First-principles data

Ni3PdIn4 in Im-3m, no. 229 by r2SCAN-L (remark: doubtful) → N(E) within ~0.2 eV of E_F 0.415 states/eV per atom
Ru2Ni in I4/mmm, no. 139 by DFT (LDA) → N(E) within ~0.2 eV of E_F 1.216 states/eV per atom, mean Fermi speed 3.734 10⁵ m/s
Ta3Ga in P4/mmm by r2SCAN+SOC → N(E) within ~0.2 eV of E_F 0.529 states/eV per atom
CuAsSe in P-3m1, no. 164 by HISS+SOC → N(E) within ~0.2 eV of E_F 0.212 states/eV per atom
TlInS in Cmcm by HISS → N(E) within ~0.2 eV of E_F 0.113 states/eV per atom
LaPtGe3 in I4mm, no. 107 by r2SCAN+SOC → N(E) within ~0.2 eV of E_F 0.263 states/eV per atom
PdAgAl2 in P4/mmm, no. 123 by DFT-PBEsol → N(E) within ~0.2 eV of E_F 0.215 states/eV per atom, mean Fermi speed 11.46 10⁵ m/s, arithmetic mean of the Voigt and Reuss shear moduli 41.57 GPa, E_VRH 113.1 GPa, elastic stiffness constant C11 174.1 GPa, elastic stiffness constant C12 116.5 GPa
MoPt2Zn in P4/mmm, no. 123 by vdW-DF-cx → N(E) within ~0.2 eV of E_F 0.561 states/eV per atom, mean Fermi speed 4.577 10⁵ m/s
TiAuZn in P-3m1, no. 164, fixed TiRhZn cell by MS2 → N(E) within ~0.2 eV of E_F 0.503 states/eV per atom
SrCaAg2Zn2Si4 in C222 by DFT-PBEsol → N(E) within ~0.2 eV of E_F 0.236 states/eV per atom, arithmetic mean of the Voigt and Reuss shear moduli 52.00 GPa, E_VRH 128.7 GPa, VRH Poisson's ratio 0.237, longitudinal sound velocity v_l (polycrystalline) 5.353 km/s, transverse sound velocity v_t of the polycrystalline aggregate 3.141 km/s
Mo8Pd in I4/mmm, no. 139 by optB88-vdW → N(E) within ~0.2 eV of E_F 0.964 states/eV per atom
Au2Ga2S3Se in R3m, no. 160 by vdW-DF3-opt2 → N(E) within ~0.2 eV of E_F 0.326 states/eV per atom
SrMgAl4 in P6/mmm, -2% uniaxial strain along [11-20] by DFT-HSE06 → N(E) within ~0.2 eV of E_F 0.409 states/eV per atom
GaAlAsN in R3m, no. 160 by DFT-r2SCAN → N(E) within ~0.2 eV of E_F 0.068 states/eV per atom
TaV2Mo3 in Cmmm, no. 65 by optB86b-vdW → N(E) within ~0.2 eV of E_F 0.661 states/eV per atom
Ru2CuAl in P4mm by HISS → N(E) within ~0.2 eV of E_F 0.258 states/eV per atom, mean Fermi speed 3.286 10⁵ m/s